Calculated properties

At the r²SCAN level, Al2Zr3Hf3 (R32) shows a Fermi-level DOS projected onto Hf 5d orbitals (per eV per Hf atom) of 0.96, a Fermi-level DOS projected onto Zr 4d orbitals (per eV per Zr atom) of 1.02 and a Fermi-level DOS projected onto Al 3p orbitals (per eV per Al atom) of 0.28.